crystal & space group & case & theory & result & observed \\
\hline
tetragonal CaO$_{2}$ & I4/mmm & at p = 4 GPa & HSE06+BSE & binding energy of the lowest direct exciton 1.694 eV; refractive index at 589 nm with excitons 1.899 & CaO2 (tetragonal, I4/mmm) at ambient pressure: refractive index 1.895 (at 589 nm) \\
triclinic C$_{4}$H$_{4}$Cl$_{2}$ & P$\bar{1}$ & - & G0W0+BSE & binding energy of the lowest direct exciton 0.888 eV; energy of the lowest bright exciton 5.062 eV; refractive index at 589 nm with excitons 1.720 & - \\